First-principles data

Ta6CrPt (I4/mmm); r²SCAN; formation enthalpy -0.1 eV per atom
intermetallic La₄Ni₂Ru (I-42d); r²SCAN; occupation n_5d per La atom 2.2; E_F-referenced center of mass of the occupied La 5d partial DOS -1.97 eV; occupation n_4f per La atom 0.2; E_F-referenced center of mass of the occupied La 4f partial DOS -1.62 eV; occupation n_3d per Ni atom 8.9; E_F-referenced center of mass of the occupied Ni 3d partial DOS -1.85 eV
intermetallic VNi₂Rh₆ (C2/m); r²SCAN; avg. Bader charge (V) 1.27 e; avg. Bader charge (Ni) 0.08 e; avg. Bader charge (Rh) -0.24 e
Y2GaSe (Cmcm); r²SCAN; C11 131 GPa; C12 35.2 GPa; C13 62.7 GPa; C22 185 GPa; C23 28.2 GPa; C33 136 GPa
intermetallic W₂Zn₉Ga₃ (P-3m1); r²SCAN; unscreened Drude plasma frequency ħω_p 4.37 eV; unscreened plasma energy (minimum over polarisation directions) 4.25 eV; lowest plasmon energy 14.52 eV; solar absorptance of an opaque sample 53 %; daylight transmittance of a 10 nm film 32 %; width of the hyperbolic region 0.00 eV
intermetallic V₂ReRu (P4/mmm); r²SCAN; magnetic moment at the V site 0.43 μ_B; magnetic moment at the Re site -0.19 μ_B; magnetic moment at the Ru site -0.08 μ_B
cesium tin niobium chloride (Cs₂SnNb₆Cl₁₈) (R-3); r2SCAN+rVV10; avg. Bader charge (Cs) 0.88 e; avg. Bader charge (Sn) 1.39 e; avg. Bader charge (Nb) 1.39 e; avg. Bader charge (Cl) -0.64 e
chromium carbide (Cr₂C) (Pnma); r²SCAN; C-site V_zz -0.27 ×10²¹ V/m²; asymmetry parameter of the electric field gradient at C 0.89
intermetallic La₂Y₂In (R-3m); r²SCAN; width of the hyperbolic region 0.00 eV; ⟨ε_2^inter⟩ (800–2500 nm) 35
calcium tin oxide (CaSn₂O₄) (Imma); r2SCAN shifted to the HSE06 gap; theoretical onset–gap separation (E_onset − E_gap) 0.33 eV; direct optical absorption onset E_onset at 10 μm⁻¹ 3.26 eV; direct absorption coefficient at 589 nm 0.00 per μm; ideal solar cell efficiency η (thickness L = 0.5 μm, direct absorption) 7.6 %
intermetallic Sr₄Bi₁₁ (P-1); r2SCAN+rVV10; average Bader volume per Sr atom 21.4 Å3; average Bader volume per Bi atom 38.0 Å3
Zr6SnBi (Amm2); r²SCAN; unscreened Drude plasma frequency ħω_p 2.91 eV; unscreened plasma energy (minimum over polarisation directions) 2.38 eV; lowest plasmon energy 16.45 eV; solar absorptance of an opaque sample 43 %; daylight transmittance of a 10 nm film 22 %; width of the hyperbolic region 0.00 eV
Na₂HfGe₂O₇ (P-1); r²SCAN; occupation n_2p per O atom 5.1; DOS-weighted average of E − E_VBM over occupied O 2p states -1.94 eV
intermetallic PtCu₅ (C2/m); r²SCAN; 400–700 nm absorption cross section per volume of a sphere in water in the small-particle limit 20 μm²/μm³; 700–1350 nm absorption cross section per volume of a sphere in water in the small-particle limit 4.2 μm²/μm³
magnesium nickel chromium oxide (Mg₁₄NiCrO₁₆) (Pmmm); r2SCAN+U; K/G 1.36; v_l 9.23 km s⁻¹; transverse acoustic velocity 5.62 km s⁻¹; average acoustic velocity 6.21 km s⁻¹; Debye temperature T_D 877 K; minimum phonon thermal conductivity 2.6 W/(m K)
calcium magnesium nitride (Ca₈MgN₄) (I4/m); r²SCAN; C16 9.1 GPa
CsNa₂SbS₄ (I-42m); HSE; theoretical energy gap 3.6 eV
Sc3Fe2Si3 (Cmcm); r²SCAN; net spin moment 0.0 Bohr magnetons per atom
calcium cobalt iron oxide (Ca₁₂Co₇FeO₂₄) (P2); r2SCAN+U; electron density-of-states effective mass 14 m_0; CB effective density of states at 300 K 1.3e+21 cm^-3; energy separation to the next conduction band of the same spin 0.00 eV; energy distance to the bottom of the conduction band of opposite spin 0.01 eV; effective hole mass 4.1 m_0; valence-band density-of-states effective mass 4.1 m_0
cesium rubidium gold oxide (CsRb₂AuO) (P4/mmm); r2SCAN+rVV10; interband absorption onset energy 0.38 eV; solar absorptance of an opaque sample 88 %; daylight transmittance of a 10 nm film 91 %; width of the hyperbolic region 0.00 eV; ⟨ε_2^inter⟩ (800–2500 nm) 0.96
cerium manganese iodide (CeMnI₆) (P-31m); r2SCAN+U+rVV10; θ_CW 3.5 K
CsDy(SO₄)₂ (P-3); r²SCAN (remark: 4f levels left out); theoretical energy gap 6.5 eV
MgGe4V2O12 (P1); r2SCAN+U; separation of the two highest valence bands in the VBM spin channel 0.08 eV
CePtGa (Pnma); r²SCAN; μ_0M 0.20 T; spin polarization ratio at the Fermi level 50 %
Ca₆As₃O₂ (I4/mmm); r²SCAN; D(E_F) 0.43 per eV per atom
ScTiCu₄ZnAl (P4/mmm); r²SCAN; imaginary part of the interband dielectric function at 0.5 eV 35; imaginary part of the interband dielectric function at 0.75 eV 35; imaginary part of the interband dielectric function at 1 eV 36; imaginary part of the interband dielectric function at 1.25 eV 29; imaginary part of the interband dielectric function at 1.5 eV 20; imaginary part of the interband dielectric function at 2 eV 12
NpAm2N4 (Pbam); r²SCAN; partial DOS of Np 6d states at E_F per eV and Np atom 0.009; partial DOS of Np 5f states at E_F per eV and Np atom 0.20; partial DOS of Am 6d states at E_F per eV and Am atom 0.053; partial DOS of Am 5f states at E_F per eV and Am atom 0.66; partial DOS of N 2p states at E_F per eV and N atom 0.047
Mg4Ir2AlSi (P-6m2); r²SCAN; C11 219 GPa; C12 111 GPa; C13 59.0 GPa; C33 130 GPa; C44 66.8 GPa
CaSiAs₂ (I-42d); r²SCAN; electron effective mass m* 0.53 m_0
scandium zirconium nitride (Sc₃ZrN₄) (Cmmm); r²SCAN; C44 178 GPa; C55 171 GPa; C66 177 GPa
intermetallic YHfCu₆ (Pmm2); r²SCAN; modulus of rigidity 32.7 GPa; Young's modulus of elasticity 89.5 GPa; Poisson ratio (ν) 0.37; calculated density 8.98 g/cm³; B 109 GPa; universal anisotropy index A^U 0.22
GdBiV2O8 (I-4m2); r2SCAN shifted to the HSE06 gap; ordinary refractive index at 589 nm 2.17; index of refraction along c at a wavelength of 589 nm 2.39